r2SCAN+rVV10 gives a short-circuited Mo(110)/Hf₀.₅Zr₀.₅O₂(001)/Mo(110) capacitor with a polar Pca2_1 film (8 cation planes thick, ordered alloy, bcc Mo strained to fit the film, abrupt single-domain model, polarization counted from cubic fluorite, with Al in place of the metal of the electrode's first plane at its top interface, polarized toward the top interface, at the interface that the polarization points toward) (remark: not checked against measurements) a 2D density of Zr(film)···Al(electrode) close contacts of 11.4 per nm², a shortest Zr(film)–Al(electrode) distance of 2.86 Å and an average Zr–Al contact length (Zr in the film, Al in the electrode) of 3.18 Å.